Computed values

Compound, Space group, Case, Functional, Nuclear quadrupole coupling constant CQ of ⁷³Ge [MHz], ηQ, net unpaired spin inside the atomic Voronoi polyhedron [electrons]
α-quartz germanium(IV) oxide, "P3121, trigonal", "pair made of Ge-site Al and Ge-site Al (Al_Ge–Al_Ge), charge -1, spin 1/2, about C1 symmetry, nucleus: Ge with 4 O at 1.70 to 1.75 Å, 4.35 Å from the atom with the most spin", HSE06, 28.3, 0.13, 0.000